compound	space group	functional	result
La₂PtAg	P2₁/m	r²SCAN	unscreened Drude plasma frequency ħω_p 3.79 eV; minimum unscreened ħω_p over polarizations 3.01 eV; ħω of the lowest plasmon 11.57 eV; plasmonic figure of merit −ε′/ε″ at 633 nm 0.38; solar absorptance of an opaque sample 42 %; visible light transmittance of a 10 nm film 43 %
Nb2NiIr5	Amm2	r²SCAN	unscreened Drude plasma frequency ħω_p 3.75 eV; minimum unscreened ħω_p over polarizations 3.36 eV; ħω of the lowest plasmon 13.99 eV; solar absorptance of an opaque sample 40 %; visible light transmittance of a 10 nm film 12 %; width of the hyperbolic region 0.00 eV